{"formula": "NbP2", "sg": "No. 36", "xc": "r2SCAN", "volume per atom [Å³/atom]": 16}
{"formula": "Sr4Ag2HgCd3V6O24", "sg": "No. 1", "xc": "r2SCAN", "volume per atom [Å³/atom]": 15}
{"formula": "ErYSe2", "sg": "No. 123", "xc": "r2SCAN", "formation energy per atom [eV/atom]": -2.0}
{"formula": "Co5Te8", "sg": "P-3m1", "xc": "r2SCAN", "site magnetic moment (max.) [μB]": 1.83, "net magnetization [T]": 0.11, "magnitude of the spin polarization at the Fermi level [%]": 23, "energy by which FM order is favored over the best competing order [meV per magnetic atom]": 16}
{"formula": "PdGe2O6", "sg": "No. 162", "case": "temperature: 300", "xc": "Boltzmann equation in PET-MAD, on a structure that the potential relaxed and DFT didn't", "coherence fraction κC/κL at 300 K (MLIP, BTE) [%]": 1.13, "τ_4ph⁻¹/τ_tot⁻¹ for heat-carrying phonons at T = 300 K (machine-learned potential, Boltzmann equation) [%]": 2.0, "phonon mean-free-path at a normalised accumulated thermal conductivity of 0.5 at 300 K (Peierls–Boltzmann equation, ML interatomic potential) [nm]": 82.6, "κ_lat (a axis, 300 K, MLIP-BTE) [W/(m K)]": 32.84, "MLIP-BTE κl ∥ b at 300 K [W/(m K)]": 32.84, "c-axis lattice thermal conductivity at 300 K from the Boltzmann transport equation with a machine-learned potential [W/(m K)]": 34.02}
{"formula": "InSiPS", "sg": "No. 186", "xc": "r2SCAN+rVV10", "K0 [GPa]": 35}
{"formula": "PdCu3Be4", "sg": "No. 139", "xc": "revTPSS", "volume per atom [Å³/atom]": 10}
{"formula": "Ni2V8O15", "sg": "No. 15", "case": "(112) slab", "xc": "r2SCAN", "surface formation energy [J/m²]": 1.4}
{"formula": "Ti3B4C", "sg": "No. 166", "xc": "r2SCAN", "calculated E_gap [eV]": 0.0}
{"formula": "Cs2CuCdInS4", "sg": "No. 9", "case": "temperature: 300", "xc": "Boltzmann equation in PET-MAD, on a structure that the potential relaxed and DFT didn't", "coherence fraction κC/κL at 300 K (MLIP, BTE) [%]": 24.13, "τ_4ph⁻¹/τ_tot⁻¹ for heat-carrying phonons at T = 300 K (machine-learned potential, Boltzmann equation) [%]": 13.9, "phonon mean-free-path at a normalised accumulated thermal conductivity of 0.5 at 300 K (Peierls–Boltzmann equation, ML interatomic potential) [nm]": 14.0, "κ_lat (a axis, 300 K, MLIP-BTE) [W/(m K)]": 0.50, "MLIP-BTE κl ∥ b at 300 K [W/(m K)]": 0.60, "c-axis lattice thermal conductivity at 300 K from the Boltzmann transport equation with a machine-learned potential [W/(m K)]": 0.60}
{"formula": "full-Heusler Fe2VSi", "case": "j: 0.95, double counting: fixed, bands: r2scan, kelvin: 600", "xc": "r2SCAN+DMFT at 600 K with J = 0.95 eV and a fixed double counting, paramagnetic, with an assumed rate for phonons", "paramagnetic ρ_DMFT(600 K) [μΩ cm]": 122}
{"formula": "RaSrCu4O8", "sg": "Pmmm", "xc": "HSE06", "net magnetic moment μ [μ_B/atom]": 0.0}
{"formula": "Rb2HfO3", "sg": "No. 4", "xc": "r2SCAN0", "calculated E_gap [eV]": 5.5}
{"formula": "NaCaCu2H6", "sg": "No. 123", "xc": "r2SCAN", "volume per atom [Å³/atom]": 9}
{"formula": "Pb2SnC6N3H24I7Br2", "sg": "P1", "xc": "optB86b-vdW", "volume per atom [Å³/atom]": 17}
{"formula": "Sc2O2S", "sg": "No. 194", "case": "temperature: 300", "xc": "Boltzmann equation in PET-MAD, on a structure that the potential relaxed and DFT didn't", "mean lattice thermal conductivity κL at 300 K (BTE, machine learning potential) [W/(m K)]": 13.98, "largest principal value of the lattice thermal conductivity tensor at 300 K (machine learning interatomic potential, phonon BTE) [W/(m K)]": 16.05, "min. principal κL (300 K, BTE, MLIP) [W/(m K)]": 9.84, "lattice thermal conductivity anisotropy ratio κ_max/κ_min at 300 K (BTE, machine-learned potential)": 1.63, "average isotopically pure lattice thermal conductivity at 300 K (BTE, machine-learning potential) [W/(m K)]": 14.13, "mean relative phonon linewidth at 300 K (BTE, machine-learning potential) [%]": 1.04}
{"formula": "LaGe", "sg": "No. 63", "xc": "r2SCAN", "K0 [GPa]": 67}
{"formula": "Co4Sn6Te3S3", "sg": "No. 148", "case": "temperature: 300, mass of: S, mass: 127.6", "xc": "Boltzmann equation in r2SCAN, with S's mass set to 127.6", "relative coherence contribution to the lattice thermal conductivity at 300 K (BTE, r2SCAN, one element's mass changed) [%]": 23.97, "4-phonon to total scattering rate ratio τ_4ph⁻¹/τ_tot⁻¹ for heat-carrying modes with one element's mass rescaled (phonon BTE, r2SCAN, 300 K) [%]": 19.9, "phonon MFP at 50% κL accumulation at 300 K from the r2SCAN BTE with the atomic mass of one element modified [nm]": 10.1, "a-axis lattice thermal conductivity κ_lat at 300 K with mass substitution on one element (r2SCAN, phonon BTE) [W/(m K)]": 0.88, "κl,b (300 K, BTE, r2SCAN, mass substitution on one element) [W/(m K)]": 0.88, "κL along c at 300 K (r2SCAN BTE, mass of one atomic species changed) [W/(m K)]": 0.95}
{"formula": "TiHg2", "sg": "No. 191", "xc": "r2SCAN+rVV10", "formation energy per atom [eV/atom]": 0.0}
{"formula": "PbGdFeTiO6", "sg": "Pc", "case": "(210) surface", "xc": "r2SCAN", "surface formation energy [J/m²]": 1.0}
{"formula": "Tb4MgGa6Al6", "sg": "No. 229", "xc": "r2SCAN", "shear modulus μ [GPa]": 43, "Young's modulus of elasticity [GPa]": 109}
{"formula": "Y2Zr2O7 pyrochlore", "xc": "HSE06", "volume per atom [Å³/atom]": 13}
{"formula": "TlAgPa2N4", "sg": "No. 164", "xc": "r2SCAN", "volume per atom [Å³/atom]": 18}
{"formula": "YB2C", "sg": "No. 55", "xc": "r2SCAN", "K0 [GPa]": 185}
{"formula": "InSb3Te6", "sg": "P21/m", "xc": "Meep, on r2SCAN+rVV10 with the gap of HSE06", "wire-grid polarizer extinction ratio at 193 nm [dB]": 13.0, "TM transmittance of the wire-grid polarizer at 193 nm [%]": 25}
{"formula": "MnTeO4", "sg": "No. 13", "xc": "HSE06", "calculated direct band gap [eV]": 2.13, "calculated density [g/cm3]": 5.78}
{"formula": "NaRhGeO4", "sg": "No. 91", "xc": "r2SCAN", "formation energy per atom [eV/atom]": -1.6}
{"formula": "PaMn2", "sg": "Fd-3m", "xc": "r2SCAN", "site magnetic moment (max.) [μB]": 2.75, "net magnetization [T]": 0.96, "magnitude of the spin polarization at the Fermi level [%]": 41}
{"formula": "Cs2Cr3Te4", "sg": "C2/c", "case": "temperature: 300", "xc": "r2SCAN", "4-phonon to total scattering rate ratio for heat-carrying modes (phonon BTE, r2SCAN, 300 K) [%]": 19.2, "phonon MFP at 50% of cumulative κL at 300 K from the Boltzmann transport equation with r2SCAN [nm]": 8.5}
{"formula": "ScTiRuRh", "sg": "No. 216", "case": "(331) slab", "xc": "r2SCAN", "surface formation energy [J/m²]": 2.4}
{"formula": "MnAlB", "sg": "Cmcm", "xc": "r2SCAN", "shear modulus μ [GPa]": 106, "Young's modulus of elasticity [GPa]": 249}
{"formula": "KTh2Si6N11", "sg": "No. 100", "case": "(110) slab", "xc": "r2SCAN", "surface formation energy [J/m²]": 1.6}